Ga2Te5 [Cmc21], +1.6% uniaxial strain along [100], other dimensions held by rev-vdW-DF2 -> E(ε) − E(0) 1.464 meV/atom, axial stress under uniaxial loading (tensile positive) 0.956 GPa
Ru₈Si [No. 139], +2.4% uniaxial strain along [110], other dimensions held by PET-OMat-S (machine-learned potential) -> E(ε) − E(0) 9.502 meV/atom, axial stress under uniaxial loading (tensile positive) 9.071 GPa
KTlInTiCl₆ [No. 146], -1% biaxial strain in the (11-20) plane by MACE-MPA-0 (machine-learned potential) -> E(ε) − E(0) 0.448 meV/atom, mean biaxial stress (tension positive) -0.235 GPa
Hf₂Ni₂AlAs [No. 122], +2% uniaxial strain along [001], other dimensions held by MACE-MPA-0 (machine-learned potential) -> E(ε) − E(0) 4.412 meV/atom, axial stress under uniaxial loading (tensile positive) 4.080 GPa
Zr₄N₂O₅ [No. 108], +1% biaxial strain in the (110) plane by r2SCAN+rVV10 -> E(ε) − E(0) 2.988 meV/atom, mean biaxial stress (tension positive) 3.942 GPa
C₁₂H₁₀Cl₂ZnN₂O₄ [No. 2], -1.5% uniaxial strain along [100] by r2SCAN+D3(BJ) -> E(ε) − E(0) 0.267 meV/atom, axial stress under uniaxial loading (tensile positive) -0.545 GPa
Ta2MoO8 [Cmm2], +1.6% biaxial strain in the (100) plane by SevenNet-l3i5 (machine-learned potential) -> E(ε) − E(0) 6.877 meV/atom, mean biaxial stress (tension positive) 4.528 GPa
TaAs2 [C2/m], +0.75% shear strain between [010] and [001] by PET-OMat-S (machine-learned potential) -> E(ε) − E(0) 0.298 meV/atom, σ_shear 0.672 GPa
Y₄Au₃Zn [No. 123], -3% biaxial strain in the (001) plane by r2SCAN (remark: doubtful) -> E(ε) − E(0) 17.03 meV/atom
Eu₂PBr [No. 166], +1% uniaxial strain along [11-20] by SevenNet-0 (machine-learned potential) -> E(ε) − E(0) 0.427 meV/atom, axial stress under uniaxial loading (tensile positive) 0.465 GPa
SrCaPd₂Al₄Si₂ [No. 5], -1.2% biaxial strain in the (100) plane by r2SCAN (remark: doubtful) -> E(ε) − E(0) 2.743 meV/atom
In₅GaP₆ [No. 156], -1% biaxial strain in the (0001) plane by PBEsol -> E(ε) − E(0) 2.221 meV/atom, mean biaxial stress (tension positive) -1.464 GPa
K₂AgCl [No. 63], +6.75% shear strain between [001] and [100] by GAM -> E(ε) − E(0) 4.789 meV/atom, σ_shear 0.621 GPa
PdAuAg₂Sn₆ [No. 3], -1.6% uniaxial strain along [100] by PET-OMat-S (machine-learned potential) (remark: doubtful: it relaxed to a cell whose proportions differ from the given one's by over 8%) -> E(ε) − E(0) 0.430 meV/atom, axial stress under uniaxial loading (tensile positive) -0.336 GPa
Ge6Se5Te [C2/m], -3% biaxial strain in the (010) plane, other dimensions held by MACE-MPA-0 (machine-learned potential) -> E(ε) − E(0) 11.36 meV/atom, mean biaxial stress (tension positive) -3.113 GPa
TiIrCuIn [No. 216], -0.8% biaxial strain in the (111) plane by MACE-MPA-0 (machine-learned potential) -> E(ε) − E(0) 1.542 meV/atom, mean biaxial stress (tension positive) -1.947 GPa